DFT results

1. the gas-phase ion-pair formation e⁻ + AlI3 → AlI2⁺ + I⁻ + e⁻: B2GP-PLYP-D3(BJ)//ωB97X-D3(BJ) (remark: not checked against measurements) reaction threshold energy from thermochemistry at 0 K 7.52 eV
2. YBr(NH2)⁺ formation from gas-phase YBr2(NH2) (e⁻ + YBr2(NH2) → YBr(NH2)⁺ + Br + 2e⁻): ωB97M-V//ωB97X-D3(BJ) (remark: not checked against measurements) reaction threshold energy from thermochemistry at 0 K 10.70 eV
3. the gas-phase dissociative ionization e⁻ + WSF3 → WF3⁺ + S + 2 e⁻: ωB97M-V//ωB97X-D3(BJ) (remark: not checked against measurements; a ground state's spin is unsure; spin-contaminated) reaction threshold energy from thermochemistry at 0 K 13.20 eV
4. reaction Mg(OH)(g) + e⁻ → Mg(g) + OH⁺(g) + 2e⁻: PBE0-D3(BJ)//ωB97X-D3(BJ) (remark: not checked against measurements) reaction threshold energy from thermochemistry at 0 K 15.96 eV